r2SCAN+rVV10 gives the reaction Si-H* + SiH3Cl → Si-SiH2Cl* + H2 on (110) face of silicon in which every outermost atom carries one hydrogen atom (1.25 nm² cell) (remark: this method missed its lab check on barriers) an activation barrier relative to the adsorbed state of 2.13 eV and a ΔE_TS (vs. separated reactants) of 1.92 eV. optB88-vdW//r2SCAN+rVV10 predicts that the reaction C5H15N2Si* + H* → CH4 + C4H12N2Si* at a full inhibitor layer of tris(dimethylamino)(methyl)silane (bound by SiMe(NMe2)3 + H* → SiC5H15N2* + C2H7N; 1.4 per nm²) on a-SiO2 with a surface OH coverage of 4.1 per nm² (1.45 nm² cell) (remark: r2SCAN+rVV10 missed its lab check on layers' densities and losses; one patch of a glass that a learned potential made; the saddle may be that of another motion; the slab has a lower form) has an activation energy (E_act) of 2.55 eV.